{"formula": "intermetallic Ca2PdIn", "sg": "R3m, no. 160", "xc": "r2SCAN+rVV10", "ε″ (interband, 0.5 eV)": 31, "ε″ (interband, 0.75 eV)": 66, "ε″ (interband, 1 eV)": 33, "ε″ (interband, 1.25 eV)": 18, "ε″ (interband, 1.5 eV)": 11, "ε″ (interband, 2 eV)": 7.7}